Computed values

r²SCAN+rVV10 run on a-SiO₂ slab with 4.1 surface OH per nm², benzaldehyde adsorbed, 1.45 nm² cell (remark: not checked against measurements; one patch of a glass that a learned potential made; the slab has a lower form) finished: molecular adsorption energy (negative if bound) = -1.34 eV